Computed values

Crystal	System	Theory	Remark	Internal electric field along the film normal (positive along the polarization) [MV/cm]
short-circuited TiN(111)/Pca2_1-Hf₀.₅Zr₀.₅O₂(001)/TiN(111) heterostructure with each electrode terminated by its Ti plane	8 cation planes thick, ordered alloy, rock-salt TiN strained to fit the film, abrupt single-domain model, polarization counted from cubic fluorite, with 1 O added for each outermost cation at its top interface, polarized away from the top interface	TASK on r2SCAN+rVV10 geometries	not checked against measurements; the film became distorted at an interface	-7.4